DFT results

Formula & Space group & Functional & net spin moment [Bohr magnetons per atom] \\
\hline
RbC$_8$I & Imm2 & rev-vdW-DF2 & 0.00 \\
NO2I & P21/m & r2SCAN+D4 & 0.00 \\
Zn$_4$Pd$_2$Ni$_2$La$_3$ & Immm & r2SCAN & 0.00 \\
FeAl$_2$O$_7$As & Cm & r2SCAN+U & 0.00 \\